Calculated properties

## SnTi2Se6 [C2/m]
rVV10 results
E_f: -0.78 eV/atom

## SiC2N4 [Pn-3m, no. 224]
HSE06 results
calculated direct gap Eg,dir: 5.586 eV

## Tl4Bi [P-3m1, no. 164]
r2SCAN results
electronic density of states near the Fermi level (within about 0.2 eV): 0.469 states/eV per atom

## Ta2WSnS8 [P3m1], on the lattice of Ta2WSnSe8
LDA results
calculated band gap Eg: 0.00 eV

## GaB2N2P [I-4m2, no. 119], under biaxial strain of -0.5% in the (110) plane
SevenNet-0 (machine-learned potential) results
remark: doubtful: it relaxed to a cell whose proportions differ from the given one's by over 8%
total energy per atom referenced to zero strain: 0.331 meV per atom
mean in-plane stress (negative in compression): -1.095 GPa

## C2H6Zn [P21/c], at 1 GPa
r²SCAN+D3(BJ) results
cell volume per atom: 8.6 Å³/atom

## Cs2CdGeCl6 [Fm-3m]
vdW-DF3-opt2 results
softest optical mode frequency at q = 0 (negative if unstable): 30.95 cm^-1

## Y2SnS [R-3m, no. 166]
PBEsol results
ρ: 5.700 g/cc
mean distance to the closest neighbouring atom: 2.812 Å
lattice constant a: 3.817 Å
cell parameter along the c axis: 22.76 Å
mean distance between the tin site and the 6 closest atoms: 3.131 Å

## Sn2ZrS3Se3 [P3m1, no. 156], pressurized to 2 GPa
LDA results
calculated band gap Eg: 0.18 eV

## BaAs2B2O7 [R32]
r2SCAN results
calculated band gap Eg: 4.34 eV

## Ag2Zn2TeO6 [C2/m, no. 12], pressurized to 4 GPa
PBEsol results
softest optical mode frequency at q = 0 (negative if unstable): 52.46 cm^-1

## ordered Cs0.25Rb0.25K0.5CdAs [C2/m, no. 12], +2.4% [001] uniaxial strain, lateral dimensions fixed
r2SCAN results
remark: without LO-TO splitting
maximum zone-center phonon frequency (no LO-TO splitting): 190 cm^-1

## Be3Zn3S5Se [P3m1, no. 156], under biaxial strain of +2% in the (0001) plane
B1WC results
calculated direct gap Eg,dir: 3.361 eV

## ZrPt2Cu [I4/mmm], on the lattice of TiPt2Cu
PBEsol results
electronic density of states near the Fermi level (within about 0.2 eV): 0.348 states/eV per atom
Fermi velocity averaged over the Fermi surface: 6.022 10⁵ m/s
unscreened plasma energy averaged over polarisation directions: 5.178 eV
intraband plasma energy for polarisation parallel to the basal plane: 4.408 eV
unscreened plasma frequency along c: 6.448 eV
direction-averaged ρλ: 12.32 10⁻¹⁶ Ω m²

## half-Heusler TiPdGe, under biaxial strain of -1.5% in the (110) plane
r2SCAN results
softest optical mode frequency at q = 0 (negative if unstable): 204.3 cm^-1

## Mg3BeS2Se2 [R3m]
r²SCAN+D3(BJ) results
remark: doubtful
electron effective mass m*: 0.28 m_e